gaseous Rh(PH3), name: (phosphine)rhodium; PBE0-D3(BJ)//ωB97X-D3(BJ) (remark: not checked against measurements); vertical ionization energy 6.96 eV; adiabatic ionization energy 6.80 eV; vertical electron affinity 0.30 eV
Ti at a Σ = 5 (001) twist boundary in fcc Ir, solute at the most compressed Ir site of the GB, 1 atom per 0.74 nm²; r²SCAN (remark: this method missed its lab check); segregation energy from a substitutional site in bulk Ir (negative if bound) 0.08 eV
cubic scandium(III) oxide (space group Ia-3), B interstitial (Bᵢ); r2SCAN with HSE06 band edges (remark: a lower state may be missing); highest stable charge 3 e; lowest stable charge -1 e
single Ag atom on freestanding monolayer 1H-WSe₂ with one W and its six coordinating Se atoms removed, at its adsorption site; r2SCAN+rVV10 (remark: this method missed its lab check); distance from the sheet's mid-plane 0.00 Å